Simulation summary

Formula & Symmetry & Case & Theory & Remark & Result \\
\hline
single Nb atom on freestanding 1H-WSe$_{2}$ monolayer with an Se divacancy formed by removing the top and bottom Se atoms of one column & - & landing site, 79 atoms in the sheet supercell & r²SCAN+rVV10 & - & highest occupied molecular orbital (HOMO) energy with respect to the vacuum on the atom's side of the sheet -4.45 eV; LUMO energy relative to the vacuum level on the atom's side -4.01 eV \\
AlN(10-10), with one NH2 on each top Al and one H on each top N & - & reaction N-H* + N-AlMe2* → (N)2AlMe* + CH4 (later ligand exchange; following N-H* + AlMe3 → N-AlMe2* + CH4; the grafted Al is bonded to one N and one NH2 of the surface), 0.93 nm² cell & transition-state theory on HSE06-D3(BJ)//r²SCAN+rVV10 & r2SCAN+rVV10 missed its lab check on barriers; a higher saddle may lie on the way; a lower path may exist & lg(k/s⁻¹) at 100 °C -7.5; lg(k/s⁻¹) at 200 °C -3.2; lg(k/s⁻¹) at 300 °C -0.4; lg(k/s⁻¹) at 400 °C 1.6 \\
an isolated pair of neutral W and Bi atoms & - & lowest electronic state found, head-on collision, by centre-of-mass energy & scalar-relativistic ωB97M-V & not checked against measurements; lacks spin-orbit coupling, which matters here & r$_{min}$ at 1 eV 2.086 Å; r$_{min}$ at 3 eV 1.998 Å; r$_{min}$ at 10 eV 1.823 Å; r$_{min}$ at 30 eV 1.597 Å; r$_{min}$ at 100 eV 1.304 Å \\
low-density non-crystalline InGaZnO$_{4}$ (mass density 5.24 g/cm³) & - & O atom (bonded to 1 In, 1 Ga and 1 Zn; 2.86 Å from the defect) at interstitial H (charge -1; as H on metal; nearest metals Zn at 1.7 Å, Zn at 1.8 Å, In at 3.1 Å, In at 3.4 Å and Zn at 3.7 Å) & HSE06 on r²SCAN geometries & such values missed their lab check; a learned potential made the glass; the structure isn't a minimum in HSE06; usually not the lowest form at this charge; includes a lasting rearrangement of the glass & ¹⁷O quadrupolar coupling constant C_Q 4.77 MHz \\
low quartz (silica) & - & S$_{O}$, charge +1, spin 1/2, about C1 symmetry, nucleus: O with 2 Si at 1.62 Å, 2.93 Å from the atom with the most spin & HSE06 hybrid DFT & - & ¹⁷O principal hyperfine coupling constant (smallest in magnitude) -5.63 MHz; oxygen-17 hyperfine interaction tensor eigenvalue with the middle absolute value -5.69 MHz; oxygen-17 hyperfine interaction tensor eigenvalue farthest from zero -16.8 MHz; core-polarisation term of the isotropic ¹⁷O HFCC 2.73 MHz \\
the gas-phase dissociative electron attachment e⁻ + SeCl(NHMe) → Se(NHMe)⁻ + Cl & - & - & ωB97M-V//ωB97X-D3(BJ) & not checked against measurements & 0 K thermochemical threshold energy 1.23 eV \\
silicon (Si) & - & (N$_{Si}$ + B$_{Si}$) complex, charge -1, spin 1/2, about C3v symmetry, nucleus: Si with 1 B at 2.01 Å and 3 Si at 2.36 to 2.38 Å, 2.01 Å from the atom with the most spin, mean of 3 alike & PBEsol on HSE06 geometries & sensitive to the k-mesh & net unpaired spin inside the atomic Voronoi polyhedron 0.015 electrons \\
amorphous phase of In-Ga-Zn-O with 1:1:4 cation stoichiometry & - & O atom (bonded to 3 Zn at 1.86 to 1.88 Å), defect-free, melt-quenched sample 2 & r2SCAN meta-GGA & such values missed their lab check; a learned potential made the glass & ¹⁷O quadrupolar coupling constant C_Q 4.63 MHz; quadrupole asymmetry parameter η 0.45 \\
H$_{2}$(a) → 2 H(a), CoSi$_{2}$(110), Co/Si termination & - & - & rev-vdW-DF2 & not checked against measurements & reaction energy relative to isolated adsorbed species, without coadsorbate interactions -0.13 eV \\
Fe & Im-3m & in shear on (110) along [1-11], other stresses relaxed & GGA-PBEsol & not checked against measurements; functionals differ widely for this metal & engineering shear strain at peak shear stress 17.5 % \\
gaseous Rh(NH2)(OAc)2 & - & name: bis(acetato)(amido)rhodium & ωB97X-D3(BJ) & - & Hirshfeld charge on Rh 0.51 e; Hirshfeld charge on the NH2 ligand -0.04 e; Hirshfeld charge on each acetato ligand -0.24 e \\
an isolated pair of neutral C and W atoms & - & lowest electronic state found, classical scattering by the repulsive part of the potential, by centre-of-mass energy & scalar-relativistic r²SCAN & not checked against measurements & momentum-transfer cross section at 100 eV 2.57 Å²; momentum-transfer cross section at 300 eV 1.57 Å²; momentum-transfer cross section at 1000 eV 0.787 Å²; momentum-transfer cross section at 3000 eV 0.369 Å² \\
regular Al-O bond near the interface of amorphous Al2O3 on β-Ga2O3(-201) & - & 1.7 Å into the amorphous Al2O3 from interface 1, total charge 0, reaction: among the atoms of Al-O + H2, a step that breaks Al-O and forms Al-H & r²SCAN+rVV10 & one path at one site in one model; an end point may not be fully relaxed; not checked against measurements & relative energy of the final state (zero: separated neutral site and H$_{2}$ gas molecule) 2.08 eV \\
Si–O hydrolysis (cluster: SiF$_{3}$-OSi(OH)$_{2}$F, model for: SiO$_{2}$, reagent and solvent: water) & - & associative pathway in pure water, 3 extra explicit H2O & B3LYP-D4/C-PCM & this method missed its lab check & ΔG at 25 °C from the lower to the upper of the two points defining the ωB97M-V barrier 28.6 kJ/mol \\
CH$_{2}$CHCH$_{2}$ on Ir(111) & - & - & rev-vdW-DF2 & - & d$_{min}$(C–Ir), adsorbate C to surface Ir 2.15 Å; longest carbon-hydrogen bond length in the adsorbate 1.11 Å; intra-adsorbate C–C bond length 1.44 Å \\
interstitial H near the interfaces of the HfO$_{2}$/SiO$_{2}$ stack on Si(001) & - & in amorphous SiO$_{2}$, 0.2 Å from interface 1 (SiO$_{2}$ on the top Si(001) surface), bonded to 2 Si for q = +1 and 1 Si for q = -1 & r2SCAN meta-GGA & one site in one model; a metastable level in HSE06; its depth differs with its charge; the same calculation in HSE06 missed its lab check & Fermi energy relative to the Si VBM at which charge states +1 and 0 are equally stable 0.49 eV \\